DFT results

Task: estimate the PBEsol result for ordered Ba₀.₂₅Sr₀.₅Ca₀.₂₅Se₀.₅S₀.₅ (space group P2/m, monoclinic).
Answer: direction-averaged hole mass mh (harmonic mean) 0.438 m_e, Voigt–Reuss–Hill shear modulus 29.84 GPa, Hill Young's modulus EH 74.27 GPa, ω_max(Γ) of the simulation cell 223.6 cm^-1, mixing energy relative to BaSr₂CaSe₄ and BaSr₂CaS₄ in the P2/m structure 23.20 meV/atom and ν (Hill average) 0.244

Task: estimate the PBEsol result for In₂ScAlAs₄ (space group R3m, rhombohedral).
Answer: direction-averaged hole mass mh (harmonic mean) 0.278 m_e